[transition-state theory on HSE06-D3(BJ)//r2SCAN+rVV10] amorphous HfO2 surface bearing 6.7 OH groups per nm², p-toluidine adsorbed, 1.19 nm² cell (remark: not checked against measurements; one patch of a glass that a learned potential made): activation energy of non-dissociative desorption at 250 °C (Arrhenius) = 1.58 eV, log10 of the first-order rate constant for molecular desorption in s⁻¹ at 150 °C = 0.0, log10 of the first-order rate constant for molecular desorption in s⁻¹ at 250 °C = 3.6, log10 of the first-order rate constant for molecular desorption in s⁻¹ at 350 °C = 6.0, log10 of the first-order rate constant for molecular desorption in s⁻¹ at 450 °C = 7.8
[r2SCAN+rVV10] cation-codoped polar orthorhombic Hf0.5Zr0.5O2 containing In (3.12% of cation sites) and Ta (3.12% of cation sites), stress-free, one quasi-random Hf15Zr15InTaO64 cell, uniform polarization reversal through the tetragonal structure: mean anion travel with respect to the cation sublattice = 0.572 Å, path-averaged Z* per anion = -1.96 e
[PBE0-D3(BJ)/SMD//B3LYP-D4 with 12 explicit outer waters] ligand exchange [Cu(H2O)6]²⁺ + CH3S⁻ ⇄ [Cu(CH3S)(H2O)4]⁺ + 2 H2O in aqueous medium, ligand, in any protonation state: methanethiolate (remark: the same calculation in ωB97M-V/SMD missed its lab check; the method's mean absolute error on like measurements is 2.2 log units; a structure keeps a stray imaginary mode): common logarithm of the equilibrium binding constant at 25 °C = 11.9
[DFT (r2SCAN)] Co-doped Σ11 (113)[1-10] symmetric tilt grain boundary in fcc Cu, most stable site, one solute atom per 0.85 nm²: smallest Co-Cu spacing around the Co solute = 2.49 Å, Bader charge of solute Co = 0.18 e, μ_Hirshfeld(Co solute) = 1.85 μ_B, Voronoi atomic volume of segregated Co = 11.5 Å3
[B3LYP-D4/C-PCM with 12 explicit outer waters] aqueous [Cr(C3H2O4)(H2O)4]⁺ ion, octahedral, quartet, ligand bound by 2 carboxyl O; ligand, in any protonation state: malonate: mean coordination bond length ⟨Cr–O(carboxyl)⟩ = 1.948 Å, mean Cr–O(aqua) distance = 2.011 Å, n_HB donated to outer-shell waters = 8, number of hydrogen bonds accepted from outer-sphere water molecules = 4
[r2SCAN+rVV10] hydrogenated amorphous silicon, with 10% H (modelled as H12Si108), reaction Si-H + HF → Si-F + H2 of one molecule with one Si-H bond, at one 1.5 Å bond picked as typical, with the attacked Si bonded to H at 1.50, Si at 2.30, Si at 2.30 and Si at 2.36 Å, and the leaving H to 1 Si, in the product (remark: a learned potential made the glass): r(Si_attacked–F_molecule) = 1.63 Å
[DFT (r2SCAN)] moly disilicide [I4/mmm], free-standing (101) nanofilm (thickness 0.59 nm), 6 atomic layers, both faces Si-terminated and cut 0.99 Å above the next Mo layer (remark: not checked against measurements): excess energy with respect to bulk at 0 K = 0.664 eV per atom, excess energy per unit nominal surface area at 0 K = 2.36 J/m^2
[HSE06 (relaxed in HSE06)] interstitial O in amorphous In-Ga-Zn-O with an In:Ga:Zn atomic ratio of 1:1:4, at a site where it rests at charge 0 as a peroxide ion, with O bonded to Zn at 1.94 Å, Zn at 2.02 Å, Zn at 2.26 Å, and O bonded to In at 2.11 Å, In at 2.19 Å (remark: a learned potential made the glass; not checked against measurements, and a related check on crystals missed; one site in one model): E_c − ε(0/-) = 0.15 eV, E_c − ε(-/2-) = 1.48 eV, ε(0/2-) − E_v = 1.61 eV, ε(0/-) − E_v = 2.27 eV, ε(-/2-) − E_v = 0.94 eV
[PBEsol on r2SCAN geometries] molybdenum [Im-3m], Mo-site Hf at the energy barrier top for 1/2[11-1] shear on (112) (remark: not checked against measurements): ΔE_seg (site adjacent to the fault plane, nearest position, negative = segregation favored) = -0.146 eV
[DFT (PBEsol)] antimony substituted for silicon at the (111) twin boundary in MnP-structured NiSi, one solute atom per 1.14 nm² (remark: not checked against measurements): lowest segregation energy, referenced to a substitutional site in bulk NiSi (negative values favour segregation) = -0.49 eV
[B3LYP-D4/C-PCM] second transition state in the aqueous cleavage of the Ge-H bond of GeH(SiH3)F-H (a cluster model of SiGe) by water, 3 further explicit waters, in pure water, associative path; at this point: Ge-H breaks and 4 H transfers: internuclear distance of the scissile Ge–H bond to the leaving group = 1.823 Å, imaginary frequency magnitude = 971 cm^-1
[DFT (r2SCAN)] non-crystalline Ga-Zn oxide of metal composition Ga:Zn = 2:1, O atom (bonded to 1 Ga and 2 Zn; 2.70 Å from the defect) at interstitial H (charge -1; as H on metal; nearest metals Zn at 1.6 Å, Zn at 1.7 Å, Zn at 2.4 Å, Zn at 2.8 Å and Ga at 3.5 Å) (remark: not checked against measurements; a learned potential made the glass; usually not the lowest form at this charge; includes a lasting rearrangement of the glass; without the cell's charged background, about 0.2 eV higher per unit of positive charge; with the core hole its sign may differ): initial-state oxygen 1s core-electron binding energy minus its mean value in the film without defects = -0.44 eV, ΔE_B(O 1s, initial state) with respect to the same site in the defect-free cell = -0.01 eV
[HSE06 on r2SCAN+rVV10 geometries] rutile TiO2 with 1 Mg for Ti and 1 O vacancy in 8 formula units, lowest arrangement found, (001) film at 0% biaxial strain, space group Cm (remark: not checked against measurements): computed E_g = 3.78 eV
[rev-vdW-DF2] single W adatom on α-cristobalite SiO2(101) with 4.9 single silanols per nm², unreacted with the surface (remark: the same calculation in r2SCAN+rVV10 missed its lab check; rests on an intact structure that is metastable against reacting with the surface): adatom binding energy E_b, free-atom reference (positive = bound) = 0.60 eV
[ωB97M-V//r2SCAN+rVV10] amorphous Si3N4 with 4.3 NH2 and 4.3 NH per nm², H2O adsorbed on a full inhibitor layer of HCOOH (bound by HCOOH + NH2* → CHO2* + NH3; 4.3 per nm²), 1.16 nm² cell (remark: r2SCAN+rVV10 missed its lab check on layers' densities and losses; one patch of a glass that a learned potential made; the slab has a lower form): adsorption energy of the intact molecule, negative when bound = -0.54 eV
[harmonic transition-state theory on rev-vdW-DF2] surface reaction CHCHCHCHCH_ads → CHCHCHCHC_ads + H_ads on single-crystal Co(0001) (remark: this method missed its lab check on barriers): log10(k_1/s⁻¹), forward step, T = 200 °C = 10.5, log10(k_1/s⁻¹), forward step, T = 300 °C = 11.0, log10(k_1/s⁻¹), forward step, T = 400 °C = 11.4, 300 °C reverse rate constant per site at unit coverages, log10(k/s⁻¹) = 8.9
[transition-state theory on r2SCAN+rVV10] hydroxylated monoclinic ZrO2(-111), with 4.5 bridging OH per nm², tricarbonyl(trimethylenemethane)ruthenium adsorbed on a full inhibitor layer of bis(dimethylamino)dimethylsilane (bound by SiMe2(NMe2)2 + H* → SiC4H12N* + C2H7N; 2.3 per nm²), less one molecule per cell,, 1.33 nm² cell, gas at 10 Pa (remark: not checked against measurements; with estimated vibrations): base-10 logarithm of the equilibrium fractional coverage of the intact adsorbate at 250 °C, without reactions = -3.6
[DFT (r2SCAN)] titanium disilicide [Fddd], free-standing (001) nanofilm (thickness 1.7 nm), with a the shortest axis and c the longest, 8 atomic layers, with 5.1 N atoms/nm² adsorbed in an ordered layer on the top face (remark: magnetic here, unlike the bulk, perhaps spuriously): N height above the topmost atom of the film = 0.82 Å, minimum distance between adsorbed N and its nearest Si neighbor = 1.74 Å
[r2SCAN+rVV10] Ru(0001) (clean), band of the skeletal bend at Ru bonded to C and 9 Ru (mixed with the skeletal bend at CH2 bonded to C and three Ru; antisymmetric Ru-C stretch of CH2 bonded to C and three Ru; one mode per cell) at the reacting site before the step Et* + H* → C2H6 (earlier: C2H6 dissociates at a bond to H), 1.0 nm² cell: assigned motion's contribution to the vibrational band = 37 %
[hybrid DFT (HSE06)] Ga vacancy near the interface of Al2O3 on GaN(0001), 3.4 Å into the GaN from interface 1, the Ga face, (0001), of GaN against Al2O3, at a site bonded to 4 N (remark: one site in one model; a metastable level; this method missed its lab check): thermodynamic charge-state transition energy (-1/-2) measured from the valence band top of amorphous Al2O3 = 2.21 eV, E_C − E_t (-1/-2, a-Al2O3) = 3.23 eV
[HSE06+rVV10 on r2SCAN+rVV10 geometries] isolated Cs atom on substrate-free 1H-MoS2 single layer with two side-by-side through-thickness S divacancies (remark: the same calculation in r2SCAN+rVV10 missed its lab check): binding strength at the deepest site, measured from the isolated atom (positive if bound) = 3.70 eV, transition-state energy for penetration relative to the free atom = 1.13 eV, ΔE at the most stable site, relative to an adatom on the defect-free sheet = -1.52 eV, transition-state energy of through-layer migration, adatom on the pristine layer as reference = 3.31 eV
[transition-state theory on r2SCAN-D4//PBE0-D3(BJ) with Lindemann falloff] gas-phase reaction Zn(C2H5)(acac) → Zn(C2H5)(CH3) + CH3C(O)CHCO, acac: acetylacetonate (remark: the same calculation in ωB97M-V missed its lab check on main-group rates; the saddle lies below the separated products; a bond opens before this saddle, over an unknown barrier): log10 of the upper limit to the rate constant in s⁻¹ at 300 °C in 100 Pa of N2 = -6.7
[r2SCAN+rVV10//rev-vdW-DF2] iodine transfer from adsorbed SiI2 to the Si-terminated TiSi(210) surface (b < c < a setting) to form adsorbed SiI (remark: not checked against measurements; a bond is so stretched that an adsorbate may be little more than its pieces): reaction energy for separately adsorbed reactants and products = 0.14 eV
[LAK with a full core hole on r2SCAN geometries] amorphous InGaZnO_x (In/Ga/Zn molar ratio 5/1/3), O atom (neighbours Ga at 1.90 Å (which has 5 O), Zn at 2.00 Å (4 O), In at 2.22 Å (5 O), In at 2.30 Å (5 O)), defect-free, quenched sample 3, 1 eV broadening, energy scale calibrated to ZnO's measured peak (remark: such values missed their lab check; a learned potential made the glass): oxygen K-edge photoabsorption onset (defined by σ reaching 0.25 Mb) = 532.46 eV, intensity-weighted mean energy of the O K-edge absorption (528–548 eV) = 538.17 eV, O K-edge XAS peak position (1st of 2 peaks) = 534.4 eV, position of the 2nd of 2 oxygen K-edge absorption peaks = 538.5 eV
[B2GP-PLYP-D3(BJ)//ωB97X-D3(BJ)] gas-phase ion-pair formation e⁻ + InMe(OH) → In(OH)⁺ + CH3⁻ + e⁻ (remark: not checked against measurements): thermochemical reaction threshold ΔE(0 K) = 9.75 eV
[a mean-field microkinetic model on rev-vdW-DF2 (worse than guessing on published processes)] Ir-on-Ir(111) thermal ALD with Ir[MeC(NMe)2](CO)2 and CH3CH(CH3)OH half-cycles, doses: 10 Pa for 2 s then 100 Pa for 10 s, with 5 s purges, Me-amd: N,N'-dimethylacetamidinate (remark: this model missed its lab check; the model has no sink for the precursor's carbon, so any that stays limits growth; by-products leave only because the model's crowding weakens their binding; unlimited, CVD-like growth from an endless supply of gas, with solid C favoured): net growth per cycle (GPC) of Ir at 300 °C = 3.4 atoms/nm², net growth per cycle (GPC) of Ir at 400 °C = 170 atoms/nm²
[DFT (PBEsol)] tetragonal (P42/nmc) Hf0.5Zr0.5O2 with Ce on 6.25% of the cation sites, clamped to the polar phase's (111) plane at -2% biaxial strain, in its own lowest orientation, one quasi-random Hf15Zr15Ce2O64 cell (remark: not checked against measurements; the tetragonal cell is distorted, and is tetragonal only on average): mean optical dielectric constant = 5.35
[rev-vdW-DF2] Na adatom on a freestanding 2H-MoSe2 monolayer (remark: depends on the cell's size; not checked against measurements): binding energy of the free neutral atom to the sheet (positive if bound) = 1.00 eV
[PBE0-D3(BJ)] gas-phase reaction ReBr(CO)5 → Re(CO)5 + Br: initial-state Re-Br bond length for the ligand that is lost = 2.607 Å, summed Wiberg-Mayer bond order to the departing ligand = 0.41, relaxed bond stiffness (inverse compliance) of the bond being cleaved = 156 N/m, QTAIM charge of the leaving ligand in the reactant = -0.55 e, D_e to unrelaxed fragments = 323 kJ mol⁻¹
[DFT (r2SCAN)] single oxygen vacancy near the interface between (100)-oriented orthorhombic Hf0.5Zr0.5O2 and the amorphous SiO2 beneath it, 3.0 Å into the amorphous SiO2 from interface 1, at a site bonded to 2 Si (remark: one site in one model; shallow levels aren't counted): favored charge state at E_F = E_V of orthorhombic Hf0.5Zr0.5O2 = 2 e, stable charge state (E_F at CBM of orthorhombic Hf0.5Zr0.5O2) = 0.00 e
[transition-state theory on r2SCAN+rVV10] single Cu adatom on bare W-terminated WC(0001) (remark: this method missed its lab check on barriers): single-path hopping rate in the most favourable direction at 25 °C = 5.9e+08 s⁻¹, single-path hopping rate in the most favourable direction at 100 °C = 3.1e+09 s⁻¹, single-path hopping rate in the most favourable direction at 250 °C = 2.1e+10 s⁻¹, single-path hopping rate in the most favourable direction at 400 °C = 6e+10 s⁻¹
[hybrid DFT (HSE06)] wurtzite aluminium nitride [P63mc], O-for-N substitution complexed with a vacant N site, charge +1, spin 1/2, about Cs symmetry, nucleus: Al with 3 N at 1.87 to 1.90 Å, 3.1 Å from the atom with the most spin, mean of 2 alike: aluminum-27 nuclear quadrupole coupling eQV_zz/h = 9.47 MHz, EFG asymmetry (V_xx − V_yy)/V_zz = 0.25, spin-up minus spin-down electron count in the atom's Voronoi cell = 0.143 electrons, s-orbital spin population in the atom's PAW sphere = 0.016 electrons, p-orbital spin population in the atom's PAW sphere = 0.028 electrons, d-orbital spin population in the atom's PAW sphere = 0.006 electrons